Computed values

r2SCAN+rVV10 run on CoAuSn2 [P-3m1], Ni substituting for Co, 1 in 9 finished: density of states within about 0.4 eV of the Fermi level = 0.536 states/eV per atom
hybrid DFT (HSE06) run on NbYO4 [#13], (010) face, 5.4-Å-thick slab finished: calculated smallest direct gap = 5.521 eV; vs observed: bulk NbYO4 (C2/c): optical gap = 4.4 eV (luminescence excitation spectrum)
MS-B86bl run on Fe2CoPt3Ni2 [Pmmm], neutral Co-on-Pt antisite (next to 4 Fe, 4 Ni and 4 Pt), 32-atom cell, from the pure elements (remark: doubtful: it includes the strain energy of another functional's geometry) finished: defect formation energy = 0.43 eV
hybrid DFT (HSE06) run on Al2Fe [#227], neutral aluminum monovacancy (V_Al) (12-fold site), simulation box of 24 atoms finished: density of states within about 0.4 eV of the Fermi level = 0.392 states/eV per atom
DFT (PBEsol) run on Zr4NO [#109] finished: density of states within about 0.4 eV of the Fermi level = 0.492 states/eV per atom
DFT (r2SCAN) run on stannite ZnCu2SiTe4 [#121], indium atom occupying a copper lattice site (In_Cu), substituted fraction x = 1/8 finished: lattice constant a = 6.084 Å, lattice constant c = 11.94 Å, mean distance from the doped site to its 4 nearest neighbours = 2.807 Å, change in volume per atom = 3.910 %
HISS run on Ti8Ir2Ga [C2/m], (100) surface, 11.3 Å film finished: work function = 3.79 eV
DFT (PBEsol) run on MgLaSn [P4/nmm], neutral La vacancy, 24-atom cell, from the pure elements finished: defect formation energy = 2.35 eV
DFT (PBEsol) run on Cu4RuY5 [#123] (remark: without LO-TO splitting) finished: top optical phonon = 203 cm-1
hybrid DFT (HSE06) run on W3CrCN3 [P3m1], neutral Cr-on-W antisite (site 2 of 3), 32-atom cell, from the pure elements (remark: doubtful: it includes the strain energy of another functional's geometry) finished: defect formation energy = 0.87 eV
MS0 run on PtSc6SeS [#174] finished: energy of formation = -1.02 eV/atom
DFT (PBEsol) run on InCuAuY [#216], (110) face, 9.5-Å-thick slab finished: density of states within about 0.2 eV of the Fermi level = 0.533 states/eV per atom